Calculated properties

Y3GaSi3 in Imm2
functional: r²SCAN
minimum Ga–Si interatomic distance: 2.38 angstrom
d_NN(Si–Si): 2.42 angstrom
minimum Y–Si interatomic distance: 2.95 angstrom